Computed values

subsurface interstitial H under the Ru(10-11) surface, 1.5 H atoms/nm², most stable site 2.15 to 4.3 Å deep by rev-vdW-DF2 (remark: this method missed its lab check on pure metals) => E_rel with respect to H_ads 0.96 eV